DFT results

At the rev-vdW-DF2 level, the reaction AlH3(N(CH3)3)* → AlH3* + N(CH3)3* on Al-terminated γ-TiAl(110) precovered with 17.5 Al per nm² (slab area 1.37 × 10⁻¹⁴ cm² per cell) shows a transition-state Al–N bond length for the bond being broken of 3.35 Å, a rigid-slab imaginary frequency at the first-order saddle point, given as a positive number of 37 cm-1, a net charge on the adsorbate at the saddle point (Bader partitioning) of -1.20 e and a ZPE difference between transition state and initial state of -0.10 eV.